First-principles data

Crystal  Space group  Functional  Result
Ir1 Ni2 O6 Zn1  R3, #146  r2SCAN+U  field gradient Vzz (Zn) 4.65 ×10²¹ V/m²; field gradient's asymmetry (Zn) 0.00; quadrupole coupling size (Zn) 13.7 MHz; highest NQR line (Zn) 4.11 MHz
RbScCl4  Pbcn  r2SCAN+rVV10  field gradient Vzz (Rb) 2.17 ×10²¹ V/m²; field gradient's asymmetry (Rb) 0.90; quadrupole coupling size (Rb) 7.01 MHz; highest NQR line (Rb) 3.95 MHz; field gradient Vzz (Sc) 1.48 ×10²¹ V/m²; field gradient's asymmetry (Sc) 0.20
Nb2AuN  Cmcm  r2SCAN  field gradient Vzz (N) 0.35 ×10²¹ V/m²; field gradient's asymmetry (N) 0.57; quadrupole coupling size (N) 0.172 MHz; highest NQR line (N) 0.154 MHz
O4 Pd1 Sb1  Pnc2, #30  r2SCAN  field gradient Vzz (Sb) -2.57 ×10²¹ V/m²; field gradient's asymmetry (Sb) 0.42; quadrupole coupling size (Sb) 33.7 MHz; highest NQR line (Sb) 9.79 MHz
Au1 F2 O6 S2  P1̄, #2  r2SCAN+rVV10  field gradient Vzz (S) 8.52 ×10²¹ V/m²; field gradient's asymmetry (S) 0.51; quadrupole coupling size (S) 14.3 MHz; highest NQR line (S) 7.45 MHz; field gradient Vzz (F) 24.5 ×10²¹ V/m²; field gradient's asymmetry (F) 0.01
PrPtSn  P-62m  r2SCAN  field gradient Vzz (Sn) 8.26 ×10²¹ V/m²; field gradient's asymmetry (Sn) 0.21
Cr2Rh3Ir3  P-6m2  r2SCAN  field gradient Vzz (Rh) 2.83 ×10²¹ V/m²; field gradient's asymmetry (Rh) 0.88
Al4 Ga2 La1 Ni1  P4/mmm, #123  r2SCAN  field gradient Vzz (Al) 2.34 ×10²¹ V/m²; field gradient's asymmetry (Al) 0.15; quadrupole coupling size (Al) 8.31 MHz; highest NQR line (Al) 2.48 MHz
Ge1 Sc1 Zn11  C2/m, #12  r2SCAN  field gradient Vzz (Sc) 1.45 ×10²¹ V/m²; field gradient's asymmetry (Sc) 0.27; quadrupole coupling size (Sc) 7.72 MHz; highest NQR line (Sc) 1.64 MHz; field gradient Vzz (Ge) 2.14 ×10²¹ V/m²; field gradient's asymmetry (Ge) 0.54
Rh1 Si1 Ta4  P4/mcc, #124  r2SCAN  field gradient Vzz (Ta) 10.9 ×10²¹ V/m²; field gradient's asymmetry (Ta) 0.26; quadrupole coupling size (Ta) 833 MHz; highest NQR line (Ta) 177 MHz; field gradient Vzz (Rh) -4.85 ×10²¹ V/m²; field gradient's asymmetry (Rh) 0.00
Cr1 Ga1 O6 Ru1  P4₂nm, #102  r2SCAN+U  field gradient Vzz (Ga) 1.47 ×10²¹ V/m²; field gradient's asymmetry (Ga) 0.23; quadrupole coupling size (Ga) 6.07 MHz; highest NQR line (Ga) 3.06 MHz; field gradient Vzz (Cr) -7.01 ×10²¹ V/m²; field gradient's asymmetry (Cr) 0.27
Cr1 Pd2 Rh5  I4/mmm, #139  r2SCAN  field gradient Vzz (Cr) -1.18 ×10²¹ V/m²; field gradient's asymmetry (Cr) 0.00; quadrupole coupling size (Cr) 4.28 MHz; highest NQR line (Cr) 2.14 MHz; field gradient Vzz (Pd) 1.29 ×10²¹ V/m²; field gradient's asymmetry (Pd) 0.00
O12 Ta1 Ti5  C2/m, #12  r2SCAN+U  field gradient Vzz (Ta) -14.1 ×10²¹ V/m²; field gradient's asymmetry (Ta) 0.34; quadrupole coupling size (Ta) 1084 MHz; highest NQR line (Ta) 230 MHz
Ca2 Cl8 Fe1 Pb1  P2/m, #10  r2SCAN+U+rVV10  field gradient Vzz (Fe) 20.1 ×10²¹ V/m²; field gradient's asymmetry (Fe) 0.16
C₆H₁₂N₂S₂  P2₁/c, #14  r2SCAN+rVV10  field gradient Vzz (N) -9.37 ×10²¹ V/m²; field gradient's asymmetry (N) 0.33; quadrupole coupling size (N) 4.63 MHz; highest NQR line (N) 3.85 MHz; field gradient Vzz (S) -25.0 ×10²¹ V/m²; field gradient's asymmetry (S) 0.63
Ag3 Nb1 Te4  P4̄3m, #215  r2SCAN+rVV10  field gradient Vzz (Ag) -4.16 ×10²¹ V/m²; field gradient's asymmetry (Ag) 0.00; field gradient Vzz (Nb) 0.00 ×10²¹ V/m²; field gradient Vzz (Te) -6.34 ×10²¹ V/m²; field gradient's asymmetry (Te) 0.00
Ti2AgAu  Pmma  r2SCAN  field gradient Vzz (Ag) -6.87 ×10²¹ V/m²; field gradient's asymmetry (Ag) 0.37
C₂₆H₃₈Ge₂N₄  P1̄, #2  r2SCAN+rVV10  field gradient Vzz (Ge) -24.0 ×10²¹ V/m²; field gradient's asymmetry (Ge) 0.53; quadrupole coupling size (Ge) 114 MHz; highest NQR line (Ge) 18.5 MHz
PdAuGe2  P21/m  r2SCAN  field gradient Vzz (Pd) 2.57 ×10²¹ V/m²; field gradient's asymmetry (Pd) 0.55; quadrupole coupling size (Pd) 40.9 MHz; highest NQR line (Pd) 11.7 MHz
Cu5 Ga1 Sc6  Cmmm, #65  r2SCAN  field gradient Vzz (Ga) -1.13 ×10²¹ V/m²; field gradient's asymmetry (Ga) 0.43; quadrupole coupling size (Ga) 4.69 MHz; highest NQR line (Ga) 2.42 MHz
Ba1 Ca2 La1 Rh1  P4/mmm, #123  r2SCAN  field gradient Vzz (Ba) -0.21 ×10²¹ V/m²; field gradient's asymmetry (Ba) 0.00; quadrupole coupling size (Ba) 1.22 MHz; highest NQR line (Ba) 0.609 MHz; field gradient Vzz (Ca) -5.15 ×10²¹ V/m²; field gradient's asymmetry (Ca) 0.07
P2 Ru2 Sr1  I4/mmm, #139  r2SCAN  field gradient Vzz (Sr) -4.67 ×10²¹ V/m²; field gradient's asymmetry (Sr) 0.00; quadrupole coupling size (Sr) 34.5 MHz; highest NQR line (Sr) 5.74 MHz; field gradient Vzz (Ru) 5.49 ×10²¹ V/m²; field gradient's asymmetry (Ru) 0.00
Ag6 Al3 Ca2  R3̄c, #167  r2SCAN  field gradient Vzz (Al) -1.35 ×10²¹ V/m²; field gradient's asymmetry (Al) 0.49; quadrupole coupling size (Al) 4.79 MHz; highest NQR line (Al) 1.38 MHz
Ag1 F4 Pb1  I4/mcm, #140  r2SCAN  field gradient Vzz (Ag) -8.63 ×10²¹ V/m²; field gradient's asymmetry (Ag) 0.21; field gradient Vzz (Pb) 4.76 ×10²¹ V/m²; field gradient's asymmetry (Pb) 0.03; field gradient Vzz (F) 9.27 ×10²¹ V/m²; field gradient's asymmetry (F) 0.40
Mn2 Pd8 Ta1  C2/m, #12  r2SCAN  field gradient Vzz (Ta) 3.00 ×10²¹ V/m²; field gradient's asymmetry (Ta) 0.63; quadrupole coupling size (Ta) 230 MHz; highest NQR line (Ta) 47.2 MHz; field gradient Vzz (Mn) -1.34 ×10²¹ V/m²; field gradient's asymmetry (Mn) 0.97
As2 F12 Ni1  P1̄, #2  r2SCAN+U+rVV10  field gradient Vzz (Ni) -0.43 ×10²¹ V/m²; field gradient's asymmetry (Ni) 0.93; quadrupole coupling size (Ni) 1.67 MHz; highest NQR line (Ni) 0.947 MHz; field gradient Vzz (As) 3.54 ×10²¹ V/m²; field gradient's asymmetry (As) 0.17
C1 La8 N3 O4  R3̄m, #166  r2SCAN  field gradient Vzz (C) 0.12 ×10²¹ V/m²; field gradient's asymmetry (C) 0.00; field gradient Vzz (N) 0.26 ×10²¹ V/m²; field gradient's asymmetry (N) 0.81; quadrupole coupling size (N) 0.131 MHz; highest NQR line (N) 0.125 MHz
Cs1 Ni1 Te3 U1  Cmcm, #63  r2SCAN+rVV10  field gradient Vzz (Cs) 5.14 ×10²¹ V/m²; field gradient's asymmetry (Cs) 0.66; quadrupole coupling size (Cs) 0.426 MHz; highest NQR line (Cs) 0.087 MHz; field gradient Vzz (Ni) -5.37 ×10²¹ V/m²; field gradient's asymmetry (Ni) 0.69
Ba1 O4 Re1  I4₁/a, #88  r2SCAN  field gradient Vzz (Ba) -2.48 ×10²¹ V/m²; field gradient's asymmetry (Ba) 0.03; quadrupole coupling size (Ba) 14.2 MHz; highest NQR line (Ba) 7.09 MHz; field gradient Vzz (Re) 6.26 ×10²¹ V/m²; field gradient's asymmetry (Re) 0.01
Al2 Sr3 Zn7  R3̄m, #166  r2SCAN  field gradient Vzz (Al) -1.35 ×10²¹ V/m²; field gradient's asymmetry (Al) 0.00; quadrupole coupling size (Al) 4.79 MHz; highest NQR line (Al) 1.44 MHz
PbCdInBr5  C2/c  r2SCAN+rVV10  field gradient Vzz (Pb) -13.4 ×10²¹ V/m²; field gradient's asymmetry (Pb) 0.07; field gradient Vzz (Cd) -4.07 ×10²¹ V/m²; field gradient's asymmetry (Cd) 0.16; field gradient Vzz (In) 6.72 ×10²¹ V/m²; field gradient's asymmetry (In) 0.31
B1 O4 Sc1 Sr1  Pnma, #62  r2SCAN  field gradient Vzz (Sr) 7.63 ×10²¹ V/m²; field gradient's asymmetry (Sr) 0.85; quadrupole coupling size (Sr) 56.3 MHz; highest NQR line (Sr) 8.82 MHz; field gradient Vzz (Sc) 5.06 ×10²¹ V/m²; field gradient's asymmetry (Sc) 0.21